DFT results

With HISS, we obtain for Ba1 O3 Sb1 [R3̄] (remark: doubtful) an electron band mass of 0.32 m₀.